First-principles data

With GGA-PBEsol, we obtain for carbon-site phosphorus (site 3 of 3) in Hf3ZrC3N (space group R3m) (on 1 of 12 sublattice sites) an energy of substitution of 1.06 eV.
Calculations on intermetallic YCo5 (space group P6/mmm) with GGA-PBE (remark: doubtful: it includes the strain energy of another functional's geometry) yield an enthalpy of formation of -0.09 eV per atom.
With PBE+D3(BJ), we obtain for intermetallic AgCuAl2 (space group P2/m) (ε_biaxial = +2.4%, strain plane (001) in the ordered-cell basis) a N(E) within ~0.4 eV of E_F of 0.321 states/eV per atom.
With r²SCAN, we obtain for lanthanum yttrium niobium oxide (La3Y3Nb2O14) (space group Pm) (remark: doubtful) a conduction-band effective mass of 1.51 m₀.
With GGA-PBEsol, we obtain for the (001) surface of PdNiGe (space group P4/nmm) (6.2 Å film) an avg. NN distance r_NN of 2.468 Å, a film thickness (nucleus to nucleus) of 4.064 Å and a min. internuclear distance of 2.418 Å.
With PBE+D3(BJ), we obtain for a two-dimensional (2D) nanosheet of BiSb3Se2Te4 (space group Cm) (2-layer slab) a cleaving energy of 0.45 J m⁻².
Calculations on a substitutional manganese atom in body-centered cubic tantalum (on 1 of 32 sublattice sites) with GGA-PBE yield a N(E) within ~0.4 eV of E_F of 1.244 states/eV per atom.
With rev-vdW-DF2, we obtain for GeSiCSn (space group P3m1) a N(E) within ~0.2 eV of E_F of 0.055 states/eV per atom.
With PW91, we obtain for the (110) C49-titanium disilicide surface (10.3 Å thick film) (remark: doubtful: it includes the strain energy of another functional's geometry) a specific surface energy of 1.80 J m⁻².
With HSE, we obtain for the (100) surface of Sr2HfSnO6 (space group I4/m) (11.5 Å film) a calculated energy gap of 4.18 eV.
Calculations on the (10-10) w-aluminum nitride surface (13.5 Å thick film) with PBE+D3 (remark: doubtful: it includes the strain energy of another functional's geometry) yield a specific surface energy of 2.71 J m⁻².
Calculations on the (11-20) surface of IrCu (space group R-3m) (4.0 Å film) with r²SCAN yield an avg. NN distance r_NN of 2.511 Å, a film thickness (nucleus to nucleus) of 2.531 Å and a min. internuclear distance of 2.430 Å.
Calculations on the (11-20) MgSnSTe surface (space group R3m) (18.3 Å thick film) with HSE06@PBE yield an IP of 4.26 eV.
In experiments on MoN (phase not stated), the work function is 5.33 eV (capacitor top electrode material). With r²SCAN, we obtain for the (11-20) δ1-molybdenum mononitride surface (8.5 Å thick film) a work function φ of 4.34 eV.
With AM05, we obtain for TaSe2 (tantalum diselenide) (space group C2/m) (remark: doubtful: it includes the strain energy of another functional's geometry) an enthalpy of formation of -0.80 eV per atom.
Calculations on gallium-site mercury in ordered Ga0.5Al0.5 (space group R-3m) (on 1 of 25 sublattice sites) with GGA-PBEsol (remark: doubtful) yield an energy of substitution of 0.28 eV.